Calculated properties

Task: estimate the r²SCAN result for cubic Na3Pt4Ge4 (I-43m, No. 217).
Answer: main component Vzz of the EFG tensor at Na -1.90 ×10²¹ V/m², EFG asymmetry parameter η at the Na site 0.00, Na quadrupolar coupling constant CQ (absolute value) 4.78 MHz, highest nuclear quadrupole resonance frequency of sodium 2.39 MHz, main component Vzz of the EFG tensor at Ge -15.8 ×10²¹ V/m² and EFG asymmetry parameter η at the Ge site 0.00

Task: estimate the r²SCAN result for Ba3TeO6 (P21/c).
Answer: main component Vzz of the EFG tensor at Te -0.81 ×10²¹ V/m² and EFG asymmetry parameter η at the Te site 0.90

Task: estimate the r2SCAN+rVV10 result for RaThSb2 (R-3m).
Answer: main component Vzz of the EFG tensor at Sb 1.30 ×10²¹ V/m², EFG asymmetry parameter η at the Sb site 0.00, Sb quadrupolar coupling constant CQ (absolute value) 17.0 MHz and highest nuclear quadrupole resonance frequency of antimony 5.11 MHz

Q: What does r2SCAN+rVV10 give for trigonal RbHgAsCl6 (P312, No. 149)?
A: The main component Vzz of the EFG tensor at Rb is -2.03 ×10²¹ V/m², the EFG asymmetry parameter η at the Rb site is 0.00, the Rb quadrupolar coupling constant CQ (absolute value) is 6.56 MHz, the highest nuclear quadrupole resonance frequency of rubidium is 3.28 MHz, the main component Vzz of the EFG tensor at As is 0.107 ×10²¹ V/m² and the EFG asymmetry parameter η at the As site is 0.00.

Task: estimate the r2SCAN+rVV10 result for monoclinic C12H22Br2 (C2/c, No. 15).
Answer: main component Vzz of the EFG tensor at Br 71.2 ×10²¹ V/m², EFG asymmetry parameter η at the Br site 0.04, Br quadrupolar coupling constant CQ (absolute value) 531 MHz and highest nuclear quadrupole resonance frequency of bromine 266 MHz

Q: What does r2SCAN+rVV10 give for monoclinic Rb3AcPu2Te6 (C2/m, No. 12)?
A: The main component Vzz of the EFG tensor at Ac is 8.03 ×10²¹ V/m² and the EFG asymmetry parameter η at the Ac site is 0.04.

Q: What does r2SCAN+rVV10 give for monoclinic CrPSe4 (C2/m, No. 12)?
A: The main component Vzz of the EFG tensor at Cr is -2.52 ×10²¹ V/m², the EFG asymmetry parameter η at the Cr site is 0.20, the Cr quadrupolar coupling constant CQ (absolute value) is 9.16 MHz, the highest nuclear quadrupole resonance frequency of chromium is 4.61 MHz, the main component Vzz of the EFG tensor at P is 2.10 ×10²¹ V/m² and the EFG asymmetry parameter η at the P site is 0.67.

Q: What does r²SCAN give for orthorhombic LiBa4AuO6 (Cmcm, No. 63)?
A: The main component Vzz of the EFG tensor at Li is -0.22 ×10²¹ V/m², the EFG asymmetry parameter η at the Li site is 0.10, the Li quadrupolar coupling constant CQ (absolute value) is 0.210 MHz and the highest nuclear quadrupole resonance frequency of lithium is 0.105 MHz.

Q: What does r²SCAN give for hexagonal Mg3NiRh2In3 (P-62m, No. 189)?
A: The main component Vzz of the EFG tensor at Mg is 1.03 ×10²¹ V/m², the EFG asymmetry parameter η at the Mg site is 0.98, the Mg quadrupolar coupling constant CQ (absolute value) is 4.95 MHz, the highest nuclear quadrupole resonance frequency of magnesium is 1.31 MHz, the main component Vzz of the EFG tensor at Ni is 1.26 ×10²¹ V/m² and the EFG asymmetry parameter η at the Ni site is 0.00.

Q: What does r²SCAN give for tetragonal BaHfS3 (P4/mbm, No. 127)?
A: The main component Vzz of the EFG tensor at Ba is 8.51 ×10²¹ V/m², the EFG asymmetry parameter η at the Ba site is 0.45, the Ba quadrupolar coupling constant CQ (absolute value) is 48.6 MHz, the highest nuclear quadrupole resonance frequency of barium is 25.1 MHz, the main component Vzz of the EFG tensor at Hf is 6.00 ×10²¹ V/m² and the EFG asymmetry parameter η at the Hf site is 0.00.

Task: estimate the r²SCAN result for monoclinic LiOsO4 (P2/c, No. 13).
Answer: main component Vzz of the EFG tensor at Li 0.02 ×10²¹ V/m²

Q: What does r²SCAN give for hexagonal YHf2Zn6 (P6/mmm, No. 191)?
A: The main component Vzz of the EFG tensor at Zn is 5.93 ×10²¹ V/m², the EFG asymmetry parameter η at the Zn site is 0.07, the Zn quadrupolar coupling constant CQ (absolute value) is 17.5 MHz and the highest nuclear quadrupole resonance frequency of zinc is 5.24 MHz.

Task: estimate the r²SCAN result for tetragonal MgRh2PdB (P4/mmm, No. 123).
Answer: main component Vzz of the EFG tensor at Mg -0.34 ×10²¹ V/m², EFG asymmetry parameter η at the Mg site 0.00, Mg quadrupolar coupling constant CQ (absolute value) 1.65 MHz, highest nuclear quadrupole resonance frequency of magnesium 0.495 MHz, main component Vzz of the EFG tensor at Rh -5.18 ×10²¹ V/m² and EFG asymmetry parameter η at the Rh site 0.90

Task: estimate the r²SCAN result for cubic La4CuIn12 (Im-3m, No. 229).
Answer: main component Vzz of the EFG tensor at La 5.47 ×10²¹ V/m², EFG asymmetry parameter η at the La site 0.00, La quadrupolar coupling constant CQ (absolute value) 27.2 MHz, highest nuclear quadrupole resonance frequency of lanthanum 5.84 MHz and main component Vzz of the EFG tensor at Cu 0.00 ×10²¹ V/m²

Task: estimate the r²SCAN result for orthorhombic Sc2SnSe4 (Cmcm, No. 63).
Answer: main component Vzz of the EFG tensor at Sc -1.22 ×10²¹ V/m², EFG asymmetry parameter η at the Sc site 0.43, Sc quadrupolar coupling constant CQ (absolute value) 6.51 MHz, highest nuclear quadrupole resonance frequency of scandium 1.37 MHz, main component Vzz of the EFG tensor at Sn 21.3 ×10²¹ V/m² and EFG asymmetry parameter η at the Sn site 0.19

Task: estimate the r2SCAN+rVV10 result for tetragonal In4SnBr6 (P4/mnc, No. 128).
Answer: main component Vzz of the EFG tensor at In -1.30 ×10²¹ V/m², EFG asymmetry parameter η at the In site 0.99, In quadrupolar coupling constant CQ (absolute value) 24.3 MHz, highest nuclear quadrupole resonance frequency of indium 3.71 MHz, main component Vzz of the EFG tensor at Sn -4.04 ×10²¹ V/m² and EFG asymmetry parameter η at the Sn site 0.00